Task: estimate the SevenNet-0 (machine-learned potential) result for Ru4SiGe (space group Pmn21).
Answer: shear modulus (Hill average) 40.63 GPa, Young's modulus (Hill average) 115.2 GPa, Poisson's ratio (Hill average) 0.418, longitudinal speed of sound in a polycrystal 5.319 km/s, transverse speed of sound in a polycrystal 2.000 km/s and elastic Debye temperature 282.0 K

Q: What does PET-OMat-S (machine-learned potential) give for monoclinic Co3WMo (space group Cc)?
A: The shear modulus (Hill average) is 72.85 GPa, the Young's modulus (Hill average) is 199.4 GPa, the Poisson's ratio (Hill average) is 0.368, the longitudinal speed of sound in a polycrystal is 5.385 km/s, the transverse speed of sound in a polycrystal is 2.457 km/s and the elastic Debye temperature is 354.7 K.

Task: estimate the PET-OMat-S (machine-learned potential) result for orthorhombic Al8AgNi6Rh (space group Cmmm).
Answer: shear modulus (Hill average) 66.61 GPa, Young's modulus (Hill average) 174.4 GPa, Poisson's ratio (Hill average) 0.309, longitudinal speed of sound in a polycrystal 6.167 km/s, transverse speed of sound in a polycrystal 3.240 km/s and elastic Debye temperature 461.9 K

Q: What does PET-OMat-S (machine-learned potential) give for Gd2MoO6 (space group I-42m)?
A: The shear modulus (Hill average) is 40.13 GPa, the Young's modulus (Hill average) is 107.7 GPa, the elastic constant C11 is 145.1 GPa, the elastic constant C12 is 95.74 GPa, the elastic constant C13 is 87.53 GPa and the elastic constant C33 is 196.0 GPa.